{"formula": "LaSr₂NaSe₄", "sg": "No. 10", "xc": "PBEsol+D3", "hole mass (harmonic mean over directions) [m_e]": 0.625}